DFT results

pyridine adsorbed on hydroxylated monoclinic ZrO2(-111), with 2.3 terminal OH, 2.3 bridging OH and 2.3 H2O per nm², non-dissociative adsorption, θ = 0.75 nm⁻²
functional: r2SCAN+rVV10
min. d(N–Zr), adsorbate N to surface Zr: 2.45 angstrom
maximum change in C–N bond length upon adsorption: 0.010 angstrom